Calculated properties

r2SCAN+rVV10 run on AgAl5Se8 in P-42m, (001) surface, ending in half a plane of Ag over 2 Se, from the bulk band edges finished: CBM depth below vacuum = 3.53 eV
r²SCAN run on LaScNi2Ga2 in P-3m1, (10-10) surface plane, top layer NiGa, then NiGa finished: work function = 4.27 eV
HSE run on hexagonal lanthanum oxide, substitutional nitrogen on the oxygen site next to substitutional aluminum on the lanthanum site finished: E_b (positive if bound) for Al_{La}^× + N_{O}′ → (Al_{La}–N_{O})′ = 0.19 eV
r²SCAN run on Sr5In3 in I4/mcm, (112) surface plane, top layer a half-occupied layer of Sr, then Sr finished: mean in-plane tensile surface stress = 0.4 N/m